Crystal  Space group  System  Method  Remark  Result
PtSi  P63/mmc  on the lattice of PtGe  hybrid DFT (HSE06)  -  D(E) averaged from about 0.2 eV below to about 0.2 eV above E_F 0.290 states/eV per atom; Fermi velocity averaged over the Fermi surface 11.48 10⁵ m/s
Al₅Te₆  C2/m  at the lattice parameters of In₅Te₆  r²SCAN-L  -  D(E) averaged from about 0.4 eV below to about 0.4 eV above E_F 0.330 states/eV per atom
OsPt4Ni3  I4/mmm  -  DFT (r2SCAN)  -  D(E) averaged from about 0.2 eV below to about 0.2 eV above E_F 1.232 states/eV per atom; spin polarization P close to the Fermi level -54.74 %; G_VRH 88.91 GPa; aggregate Young's modulus Y (VRH) 238.5 GPa; C11 335.8 GPa; C12 209.2 GPa
PbPt₅P  P4/mmm  -  DFT (PBEsol)  -  bulk modulus B_0 201 GPa
W₅AlTa₄  P4/mmm  -  DFT (PBEsol)  -  V/N 16.3 Å3/atom
Sc2Ni2Zn  Immm  at 6 GPa  DFT (r2SCAN)  -  V/N 15.0 Å3/atom
Sn₂AuCo₃  P3̄m1  spin polarisation off  RPA@PBEsol  doubtful: it includes the strain energy of another functional's geometry  energy difference ΔE relative to the calculation started from ferromagnetic (FM) order 42.09 meV per Co atom
Ni₃Pt₅Fe₂  C2/m  [010] axis strained uniaxially by -2%  EAM (force field)  -  E(ε) − E(0) 1.132 meV atom⁻¹; σ (uniaxial, tension positive) -1.391 GPa